Computed values

## tetragonal Bi2NaSn [P4/mmm]
MACE-MPA-0 (machine-learned potential) results
remark: doubtful: the cell and its end members may not have kept one structure
energy relative to the composition-weighted average of NaSn3 and NaBi3 in their Pm-3m forms: -1.908 meV/atom